First-principles data

PBE0-D3(BJ)//ωB97X-D3(BJ) gives electron-impact ion-pair formation from gas-phase BH₂(NiPr₂) yielding BH₂⁻ and rearranged NiPr₂⁺ (remark: not checked against measurements; a ground state's spin is unsure) a thermochemical onset at 0 K of 9.67 eV. CCSD(T)//ωB97X-D3(BJ) gives the gas-phase dissociative electron attachment e⁻ + AlMe2(dmae) → AlMe(dmae)⁻ + CH3 (dmae: 2-dimethylaminoethoxo) (remark: not checked against measurements) a thermochemical onset at 0 K of 3.30 eV. ωB97M-V//ωB97X-D3(BJ) gives gas-phase electron-impact dissociative ionization of SbCl₃(THF) to SbCl₂(THF)⁺ + Cl, with 2 electrons outgoing (thf: tetrahydrofuran) (remark: not checked against measurements) a thermochemical onset at 0 K of 9.82 eV. ωB97M-V//ωB97X-D3(BJ) predicts that the gas-phase dissociative ionization e⁻ + Co(CO)2(NO)(NMe3) → Co(CO)(NO)(NMe3)⁺ + CO + 2 e⁻ (remark: not checked against measurements; far from the other functionals; spin-contaminated) has a thermochemical onset at 0 K of 7.37 eV.